An O atom (bonded to 3 Ga; 1.86 Å from the defect) at an O vacancy holding two H (charge +2; as one H on metal and a hydroxyl; the missing O was bonded to 3 Ga; nearest metals Ga at 2.0 Å, Ga at 2.2 Å, Ga at 2.6 Å, Ga at 3.2 Å and Ga at 3.4 Å) in amorphous In-Ga-O with In:Ga = 1:5 was studied in HSE06 on r2SCAN geometries (remark: such values missed their lab check; a learned potential made the glass), where its ¹⁷O QCC (C_Q) equals 3.97 MHz.